{"compound": "Rb4I3BrF4", "space_group": "Amm2, No. 38", "method": "r2SCAN+D3(BJ)-ATM", "remark": "without LO-TO splitting", "highest-frequency Γ mode without LO–TO splitting [cm-1]": 269}
{"compound": "TaAu3", "space_group": "P4/mmm, No. 123", "method": "r2SCAN", "lattice constant a [Å]": 2.934, "c lattice constant [Å]": 8.119, "D_calc [g/cm³]": 18.33, "average nearest-neighbor distance ⟨d_NN⟩ [Å]": 2.879}
{"compound": "ordered In0.75Ga0.25P0.75As0.25", "space_group": "Amm2, No. 38", "method": "PBEsol", "remark": "without LO-TO splitting", "highest-frequency Γ mode without LO–TO splitting [cm-1]": 331}
{"compound": "Zr2V2CN3", "space_group": "Pm, No. 6", "method": "PET-MAD-S 1.6 (machine-learned potential)", "B_0 [GPa]": 217}
{"compound": "CsLaPbF6", "space_group": "P3", "method": "LDA", "remark": "doubtful: it includes the strain energy of another functional's geometry", "formation energy from the elements [eV atom⁻¹]": -3.43}
{"compound": "Pt3Au2Cu", "space_group": "P-3m1, No. 164", "system": "-1.5% [1-100] uniaxial strain, lateral dimensions fixed", "method": "r2SCAN", "remark": "without LO-TO splitting", "highest-frequency Γ mode without LO–TO splitting [cm-1]": 247}
{"compound": "Ba3MgO", "space_group": "Pm-3m, No. 221", "method": "LAK", "formation energy from the elements [eV atom⁻¹]": -1.13}
{"compound": "AgTlTe", "space_group": "P-6m2, No. 187", "method": "PBEsol", "remark": "without LO-TO splitting", "highest-frequency Γ mode without LO–TO splitting [cm-1]": 156}
{"compound": "AlScN2", "space_group": "C2/m", "system": "+3% biaxial strain in the (100) plane", "method": "HSE06", "calculated smallest valence-to-conduction band gap at the same k-point [eV]": 2.491}
{"compound": "YSc2AlN4", "space_group": "Cmmm, No. 65", "system": "(010) plane strained biaxially by +2.4%", "method": "r2SCANh", "calculated smallest valence-to-conduction band gap at the same k-point [eV]": 1.276}
{"compound": "LaSc2Br3At6", "space_group": "Cm", "method": "LDA", "formation energy from the elements [eV atom⁻¹]": -1.46}
{"compound": "Hf2ZrVN4", "space_group": "Pmmm, No. 47", "method": "LDA", "net magnetization [μ_B/atom]": 0.09}